First-principles data

r2SCAN+D3(BJ) gives Ba4STe3 (Pm-3m) an energy of mixing from BaS and BaTe in the Fm-3m structure of 64.23 meV/atom.